amorphous Al0.7Si0.3O1.2N0.3 on 4H-SiC | r2SCAN with hybrid band edges (remark: a learned potential made the glass; this method failed a lab check: barrier for electrons) | electron barrier 1.086 eV
Fm-3m tin telluride (100) grown on Pbcn aluminum tantalate (001) | r2SCAN+rVV10 | work of separation 0.46 J/m² | shortest distance across 2.40 Å | interface dipole -0.31 eV
P42/mnm MgF2(100) on Fm-3m TiC(100) | r2SCAN+rVV10 (remark: an idealized interface; this method failed its lab check) | inverse interface capacitance with frozen ions 4.1 m²/F | added equivalent oxide thickness with frozen ions 1.4 Å
largely disordered Pb3Ir on amorphous Al2O3 with 4.5 O/nm² between them | r2SCAN (remark: a learned potential made the glass) | work function of the parted electrode 4.369 eV
DyO0.91N0.39 in contact with gallium nitride | r2SCAN (remark: a learned potential made the glass) | insulator density 8.134 g/cm³ | insulator's optical permittivity 4.630
Ho0.8Ta0.2O1.7 in contact with gallium nitride | r2SCAN (remark: a learned potential made the glass) | insulator density 8.463 g/cm³ | insulator's optical permittivity 3.888
Fm-3m tantalum carbide (100) grown on I4/mmm Ca4Bi2O(001) | r2SCAN+rVV10 | shortest distance across 2.62 Å | interface dipole 0.42 eV
Amm2 barium titanate (100) on top of I4_1/amd hafnium silicate (110) | r2SCAN+rVV10 with HSE06 band edges | valence offset (film less substrate) 0.54 eV | conduction offset (film less substrate) -3.24 eV